{"formula": "Fe5RhNi2", "sg": "#139", "xc": "DFT (r2SCAN)", "average DOS within approximately ±0.2 eV of the Fermi level [states/eV per atom]": 0.841, "spin polarization near the Fermi level [%]": -66.05, "highest spin magnetic moment among all atomic sites [μB]": 2.887}